First-principles data

We ran rev-vdW-DF2 on AlH3(N(CH3)3) adsorbed on Al-terminated Al3Ti(110) precovered with 10.0 Cl per nm² (1.4 nm² of surface per periodic cell) (remark: the surface itself rearranges; an adsorbed state may be short-lived; it may split as it lands; the layer has a lower arrangement that the search missed; may include a further rebuilding of the surface) and found that its longest Al-H bond length within the adsorbate is 1.82 Å.